stannite-type CdCu<sub>2</sub>SiTe<sub>4</sub>
functional: r2SCAN+rVV10
direction-averaged CLTE at 300 K (full QHA with r2SCAN): 9.4 ppm/°C
fraction of the positive contribution to thermal expansion canceled by modes with negative Grüneisen parameters at 300 K (r2SCAN): 13 %

HfTa3Ga2 (space group Fmm2)
functional: r2SCAN meta-GGA
direction-averaged CLTE at 300 K (full QHA with r2SCAN): 7.4 ppm/°C
fraction of the positive contribution to thermal expansion canceled by modes with negative Grüneisen parameters at 300 K (r2SCAN): 0.00 %